Computed values

[Stillinger-Weber (force field)] rhombohedral ordered Cd₀.₄Zn₀.₆Se₀.₂Te₀.₈ [R3m]: lowest ω_opt(Γ) (< 0 if imaginary) = 31.77 cm⁻¹
[PET-MAD-S 1.6 (machine-learned potential)] monoclinic K₂SnHfSe₄ [P2/m], [100]–[010] shear strain: +1.12%: lowest ω_opt(Γ) (< 0 if imaginary) = 56.75 cm⁻¹
[PBEsol] orthorhombic V₆AlGe [Amm2]: lowest ω_opt(Γ) (< 0 if imaginary) = 90.34 cm⁻¹, λe-ph = 0.465, mean free path of electrons at 300 K = 2.254 nm
[MACE-MPA-0 (machine-learned potential)] cubic V₃Al [Pm-3n], under uniaxial strain of +1.5% in the [110] direction, other dimensions fixed: lowest ω_opt(Γ) (< 0 if imaginary) = 62.92 cm⁻¹
[EAM (force field)] orthorhombic Ag₃Al [Imm2]: lowest ω_opt(Γ) (< 0 if imaginary) = 66.31 cm⁻¹
[PET-OMAD-S (machine-learned potential)] orthorhombic ordered Cd₀.₂₅Zn₀.₇₅Se₀.₇₅Te₀.₂₅ [Pmm2]: lowest ω_opt(Γ) (< 0 if imaginary) = 45.38 cm⁻¹
[PET-OMat-S+D3(BJ) (machine-learned potential)] gamma-indium(II) selenide [R3m], pressurized to 1.5 GPa: lowest ω_opt(Γ) (< 0 if imaginary) = 31.55 cm⁻¹
[r²SCAN] rhombohedral ordered LiMg₀.₅Zn₀.₅N [R3m]: lowest ω_opt(Γ) (< 0 if imaginary) = 203.5 cm⁻¹, direction-averaged optical dielectric constant = 5.314, isotropically averaged refractive index n(λ → ∞) = 2.305
[PET-OMat-S (machine-learned potential)] trigonal CaMg₂P₂ [P-3m1]: lowest ω_opt(Γ) (< 0 if imaginary) = 158.0 cm⁻¹, direction-averaged lattice contribution to the thermal conductivity at 300 K = 6.527 W/m-K, in-plane (⊥ c) lattice thermal conductivity at 300 K = 6.793 W/m-K, lattice thermal conductivity in the c direction at 300 K = 5.994 W/m-K, average lattice thermal conductivity of the isotopically pure crystal at 300 K = 6.664 W/m-K
[AM05] stannite Cu2CdGeSe4 [I-42m], -3.6% biaxial strain in the (001) plane: lowest ω_opt(Γ) (< 0 if imaginary) = 38.96 cm⁻¹
[PET-OMat-S+D3(BJ) (machine-learned potential)] rhombohedral ordered In₀.₆Ga₀.₄P₀.₆Sb₀.₄ [R3m], under uniaxial strain of +3% in the [1-100] direction, other dimensions fixed: lowest ω_opt(Γ) (< 0 if imaginary) = 23.95 cm⁻¹
[rVV10] Zr3SSe5 [P3m1]: lowest ω_opt(Γ) (< 0 if imaginary) = 21.45 cm⁻¹
[HSE03+SOC] orthorhombic ordered Sr₀.₅Ca₀.₅ZrO₃ [Imm2], cell parameters taken from SrCaTi₂O₆: lowest ω_opt(Γ) (< 0 if imaginary) = -90.94 cm⁻¹
[PBEsol] trigonal tricalcium dibismuthide [P-3m1]: lowest ω_opt(Γ) (< 0 if imaginary) = 60.11 cm⁻¹, direction-averaged lattice contribution to the thermal conductivity at 300 K = 1.873 W/m-K, in-plane (⊥ c) lattice thermal conductivity at 300 K = 1.909 W/m-K, lattice thermal conductivity in the c direction at 300 K = 1.800 W/m-K, average lattice thermal conductivity of the isotopically pure crystal at 300 K = 1.881 W/m-K
[r²SCAN] orthorhombic Ca₆Cu₂AuBi₃ [Immm]: lowest ω_opt(Γ) (< 0 if imaginary) = 34.10 cm⁻¹
[EAM (force field)] Au2Al3 [P-3m1]: lowest ω_opt(Γ) (< 0 if imaginary) = 63.63 cm⁻¹
[BEEF-vdW] ZnIn2GeO6 [P-3m1], on the lattice of ZnGa2GeO6: lowest ω_opt(Γ) (< 0 if imaginary) = -38.10 cm⁻¹
[HSE06] orthorhombic ordered In₀.₈Ga₀.₂P₀.₈Sb₀.₂ [Imm2], pressurized to 4.5 GPa: lowest ω_opt(Γ) (< 0 if imaginary) = 33.65 cm⁻¹
[r²SCAN] tetragonal magnesium boronitride [P4/mmm]: lowest ω_opt(Γ) (< 0 if imaginary) = 153.5 cm⁻¹, direction-averaged lattice contribution to the thermal conductivity at 300 K = 16.60 W/m-K, in-plane (⊥ c) lattice thermal conductivity at 300 K = 18.98 W/m-K, average lattice thermal conductivity of the isotopically pure crystal at 300 K = 17.13 W/m-K
[HSE06] tetragonal Zr₄W [I4/m]: lowest ω_opt(Γ) (< 0 if imaginary) = 68.94 cm⁻¹
[HSE06] CdZnOS [P4/nmm]: lowest ω_opt(Γ) (< 0 if imaginary) = -227.0 cm⁻¹
[EAM (force field)] MoAu2Cu [P4/mmm]: lowest ω_opt(Γ) (< 0 if imaginary) = 61.14 cm⁻¹
[r²SCAN] cubic MgScPtZn [F-43m]: lowest ω_opt(Γ) (< 0 if imaginary) = 89.08 cm⁻¹, λe-ph = 0.428, mean free path of electrons at 300 K = 6.658 nm
[rigid-ion Morse (force field)] orthorhombic Sr₂ZnO₃ [Pnma]: lowest ω_opt(Γ) (< 0 if imaginary) = 46.71 cm⁻¹
[HSE06] PbV2O6 [C2/m]: lowest ω_opt(Γ) (< 0 if imaginary) = 58.67 cm⁻¹
[r²SCAN] orthorhombic Ti₆Nb₂VZn₃ [Cmmm], (001) biaxial strain, ε = -1.2%: lowest ω_opt(Γ) (< 0 if imaginary) = 31.18 cm⁻¹
[PBEsol] orthorhombic LaPtGa₂Al [Imm2]: lowest ω_opt(Γ) (< 0 if imaginary) = 69.28 cm⁻¹, λe-ph = 0.498, mean free path of electrons at 300 K = 6.128 nm
[PET-OMat-S (machine-learned potential)] tetragonal SrMgMnPt₂ [I-4m2] (remark: not the ground state): lowest ω_opt(Γ) (< 0 if imaginary) = 86.25 cm⁻¹
[SevenNet-l3i5 (machine-learned potential)] trigonal RbCdInBr₆ [P312]: lowest ω_opt(Γ) (< 0 if imaginary) = 33.96 cm⁻¹
[r²SCAN] rhombohedral ordered In₀.₃₇₅Ga₀.₆₂₅As [R3m]: lowest ω_opt(Γ) (< 0 if imaginary) = 27.35 cm⁻¹, direction-averaged lattice contribution to the thermal conductivity at 300 K = 16.38 W/m-K, in-plane (⊥ c) lattice thermal conductivity at 300 K = 18.45 W/m-K, lattice thermal conductivity in the c direction at 300 K = 12.23 W/m-K, average lattice thermal conductivity of the isotopically pure crystal at 300 K = 16.54 W/m-K
[r²SCAN] SbNbO4 [Cmc21], +1.6% biaxial strain in the (001) plane, other dimensions held: lowest ω_opt(Γ) (< 0 if imaginary) = 55.65 cm⁻¹
[PET-OMat-S (machine-learned potential)] cubic ordered Sr₀.₅Ca₀.₅Sc₂O₄ [F-43m], (110) biaxial strain, ε = +2.25%: lowest ω_opt(Γ) (< 0 if imaginary) = 139.1 cm⁻¹